DFT results

PBEsol predicts that trigonal VMoC (#156) has an elastic modulus C33 of 476.4 GPa, an elastic modulus C44 of 122.7 GPa and a Poisson's ratio νH in the Hill approximation of 0.252.

PBEsol predicts that a (100)-cut slab of YMnSiN (thickness: approx. 7 Å, indexing: ordered cell, substitution: Co for outermost Mn) has an average nearest-neighbor distance ⟨dNN⟩ of 2.030 Å, an out-of-plane distance between the outermost atoms of 5.860 Å and a distance from a substituted site to the nearest host atom in the film of 2.276 Å.

r2SCAN predicts that a neutral Ta vacancy in TaMoS4 (P1) (36-atom cell) has a density of states N(E) averaged over approximately EF ± 0.4 eV of 0.473 states/eV per atom.

PBEsol gives cubic Rb2WBr6 (111) (#225) (6.0 Å slab) an E_vac − EF of 4.15 eV.

PBEsol+DMFT predicts that a Cr_Te⁰ center in tetragonal NiCr2Te4 (#141) (28-atom supercell) has a largest screened d-shell local moment in the paramagnetic phase of 4.783 μB and a largest unscreened (instantaneous) d-shell local moment of 4.808 μB.

PBEsol gives triclinic Ti5Co2 (#2) a density of states N(E) averaged over approximately EF ± 0.4 eV of 1.098 states/eV per atom.

optB88-vdW predicts that Au3SnSb2 (Fmmm) has an atomic volume of 24.5 Å³/atom.

rev-vdW-DF2 gives the (110) surface of TaPd2Cu (P4/mmm) (8.0 Å film) an E_vac − EF of 4.76 eV.

r2SCAN predicts that Sr3BiS4 (I4/mmm) has an E_form of -1.86 eV per atom.

vdW-DF2 gives tetragonal PbCdZn2Se4 (#82) (remark: doubtful: it includes the strain energy of another functional's geometry) an E_form of -0.57 eV per atom.

PET-OMat-S (machine-learned potential) predicts that MnAuZn2 (I-4m2) has an elastic modulus C44 of 51.54 GPa, a Poisson's ratio νH in the Hill approximation of 0.371, a polycrystalline longitudinal sound velocity of 3.705 km s⁻¹, a transverse wave speed cT in a polycrystalline solid of 1.679 km s⁻¹ and a Debye temperature ΘD from the average sound velocity of 227.2 K.

PBEsol predicts that hexagonal Zr3Ti3Ge2Si (#189) has a density of states N(E) averaged over approximately EF ± 0.2 eV of 0.618 states/eV per atom, an isotropic shear modulus μ (Hill approximation) of 85.12 GPa, an E_Hill of 212.9 GPa, an elastic modulus C11 of 257.9 GPa, an elastic modulus C12 of 74.91 GPa and an elastic modulus C13 of 106.0 GPa.

r²SCAN+SOC predicts that a Lu_Y center (next to 3 As, 2 Bi and 1 Se) in monoclinic Y4BiAs2Se (#10) (substitution level 1/16) has a density of states N(E) averaged over approximately EF ± 0.4 eV of 0.270 states/eV per atom.

PBEsol+D3(BJ) predicts that orthorhombic KCN (001) (#59) (10.5 Å slab) (remark: doubtful: it includes the strain energy of another functional's geometry) has a specific surface energy of 0.39 J m⁻².

HSE06 gives hexagonal ordered Hf2CSi0.5Ge0.5 (11-20) (#187) (6.5 Å slab) (remark: doubtful: the cell's symmetry or starting geometry may have kept it from a lower structure) a density of states N(E) averaged over approximately EF ± 0.2 eV of 0.458 states/eV per atom.

HSE06 gives monoclinic Mg7Zn2Al2 (010) (#12) (8.2 Å slab) (remark: doubtful: it includes the strain energy of another functional's geometry) a specific surface energy of 0.83 J m⁻².

r2SCAN predicts that tetragonal ordered In0.25Ga0.5Al0.25As (#111) has a lattice parameter a of 5.775 Å and a lattice parameter c of 5.790 Å.

evGW0@r²SCAN predicts that a V_Se⁰ center (next to 3 Ba, 2 Pb and 1 Sr) in monoclinic Ba2SrPbSe4 (#10) (32-atom supercell) (remark: doubtful) has a calculated largest Eg near the Fermi energy of 2.092 eV.

r2SCAN predicts that a V_Pt⁰ center in tetragonal TiCoPtAl (#119) (32-atom supercell) has a density of states N(E) averaged over approximately EF ± 0.4 eV of 0.403 states/eV per atom.

HSE06 predicts that a (11-20)-cut slab of YHf2N3 (~10 Å thick, indexed on the ordered crystal's axes) has a calculated bandgap energy of 0.00 eV.

HSE06 gives a nanosheet of rhombohedral AlSiTe (#166) (2 layers thick) an electron effective mass m* of 1.20 m_e.

HSE06+D3(BJ) gives a Nb_Se center in beta-GaSe (#194) (substitution level 1/16) (remark: doubtful: it includes the strain energy of another functional's geometry) a substitution energy E_sub of 5.01 eV.

LDA gives Ga2Al2NP3 (Cm) (remark: doubtful: the gap is so narrow that the bands may be inverted) an electron effective mass m* of 0.33 m_e.

MVS gives rhombohedral Zr5Se8 (#166) a density of states N(E) averaged over approximately EF ± 0.4 eV of 0.417 states/eV per atom.

HSE06 predicts that tetragonal V2CoOs (#123) has a density of states N(E) averaged over approximately EF ± 0.4 eV of 0.484 states/eV per atom, a spin polarization near EF of 74.23 % and a largest on-site spin moment of 1.797 μB.

HSE06 gives tetragonal BaMn2Ge2 (101) (#139) (11.5 Å slab) a density of states N(E) averaged over approximately EF ± 0.2 eV of 0.302 states/eV per atom, a spin polarization near EF of 50.58 % and a largest on-site spin moment of 3.966 μB.

PBEsol gives trigonal MgCd2SSe2 (#156) a calculated lowest direct bandgap of 0.812 eV.

PBEsol+DMFT predicts that a W_Co center in D019 MoCo3 (substitution level 1/18) has a largest screened d-shell local moment in the paramagnetic phase of 0.305 μB and a largest unscreened (instantaneous) d-shell local moment of 1.775 μB.

r2SCAN predicts that tetragonal Mg2AgAlS4 (100) (#121) (14.2 Å slab) has an ionization energy of 6.50 eV.

HSE06 gives AlB2-type YB2 (#191) a density of states N(E) averaged over approximately EF ± 0.2 eV of 0.236 states/eV per atom and an average electron speed at the Fermi level of 7.376 10⁵ m/s.

PBEsol gives a Ge_i⁰ center in monoclinic ordered Sn0.375Ge0.5625Si0.0625 (#8) (32-atom cell, chemical potentials of the pure elements) (remark: doubtful: it relaxed to a cell whose proportions differ from the given one's by over 8%) a formation enthalpy of 1.74 eV.

PBEsol gives a Zn_Ba⁰ center in cubic Ba2ZnWO6 (#225) (30-atom supercell) a calculated largest Eg near the Fermi energy of 2.565 eV and a calculated energy separation between the highest filled and lowest empty states of 2.565 eV.